First-principles data

Task: estimate the B3LYP-D4/C-PCM with no outer waters result for aqueous [Ti(PO4)(OH)3(H2O)]²⁻ (distorted octahedral, singlet, ligand bound by 2 phosphoryl O; ligand, in any protonation state: phosphate).
Answer: shortest bond length from Ti to the ligand's phosphoryl O 1.990 Å, longest bond length from Ti to the ligand's phosphoryl O 2.062 Å, minimum Ti–OH bond distance 1.855 Å, longest Ti–OH bond 1.876 Å and length of the Ti–O(aqua) bond 2.412 Å